DFT results

Task: estimate the r2SCAN+rVV10 result for a short-circuited Pt(001)/BaTiO₃(001)/Pt(001) capacitor with a tetragonal P4mm film (17 cation planes thick, ending in TiO2, at -2% biaxial strain, fcc Pt strained to fit the film, abrupt single-domain model, at the interface that the polarization points toward) (remark: not checked against measurements).
Answer: O(film)–Pt(electrode) contacts per unit interface area 13.2 per nm², minimum d(O–Pt) across the interface (film O, electrode Pt) 2.20 Å, mean contact distance d(O_film–Pt_electrode) 2.20 Å, Ti(film)–Pt(electrode) contacts per unit interface area 26.5 per nm², minimum d(Ti–Pt) across the interface (film Ti, electrode Pt) 2.79 Å and mean contact distance d(Ti_film–Pt_electrode) 2.79 Å

Q: What does HSE06 give for wurtzite AlN doped with 50% In on the cation sites (fully relaxed, single Al₂₄In₂₄N₄₈ SQS) (remark: the same calculation in r2SCAN+rVV10 missed its lab check)?
A: The ordinary component of the high-frequency dielectric tensor, E ⊥ c is 5.18 and the ε∞ parallel to c is 5.38.

Q: What does r2SCAN with semicore states give for an O atom (bonded to 2 In and 1 Ga at 1.85 to 2.09 Å) in a-In–Ga–Zn–O with cation ratio In:Ga:Zn = 1:3:2 (quenched structure 4, no defects) (remark: such values missed their lab check; a learned potential made the glass)?
A: The nuclear quadrupole coupling constant C_Q of ¹⁷O is 4.44 MHz.

Q: What does r2SCAN give for a Ga atom (bonded to 4 O at 1.79 to 1.89 Å) in a-In–Ga–Zn–O with cation ratio In:Ga:Zn = 4:2:3 (quenched structure 6, no defects) (remark: such values missed their lab check; a learned potential made the glass)?
A: The C_Q(⁷¹Ga) is 16.4 MHz and the electric-field-gradient (EFG) asymmetry η is 0.52.